DFT results

Within r²SCAN+rVV10, Zr2VSe6 [R-3] (remark: doubtful: it includes the strain energy of another functional's geometry) is found to have a formation energy of -1.27 eV/atom. TaNb2Mn3 [P4/mmm] was studied in PET-OMat-S (machine-learned potential), where its formation energy equals -0.19 eV/atom.